Simulation summary

According to r²SCAN, a Ni3Hf(0001) slab in P63/mmc, hexagonal (12.9 Å film) has a WF of 4.8 eV.
At the revPBE level, the (001) surface of Ru2Al3 in I4/mmm (21.4 Å film) (remark: doubtful) shows a DOS within ~0.2 eV of EF of 0.224 states/eV per atom.
At the HSEsol level, the neutral aluminum vacancy (site 2 of 3) in Al3PAs2 in Cc, monoclinic (36-atom cell) (remark: doubtful: the moment doesn't fit the electron count, so bands are partly filled on this k-mesh) shows a computed largest energy gap near the Fermi level of 1.176 eV, a computed energy of the lowest unoccupied state relative to the highest occupied state of 0.000 eV, a net spin magnetic moment per cell of 1.5 μ_B and a largest local magnetic moment (spin contribution) of 0.249 μ_B.
At the GGA-PBE level, the (010) surface of PtAuSn8 in C222 (5.9 Å film) shows a WF of 4.1 eV.